Computed values

Within r2SCAN+U and PBEsol+U, CuFe$_2$InSe$_4$ in I$\bar{4}$2m is found to have an elastic constant C$_{11}$ of 72.9 GPa, an elastic constant C$_{12}$ of 53.4 GPa, an elastic constant C$_{13}$ of 51.1 GPa, an elastic constant C$_{33}$ of 81.8 GPa, an elastic constant C$_{44}$ of 31.5 GPa and an elastic constant C$_{66}$ of 29.6 GPa.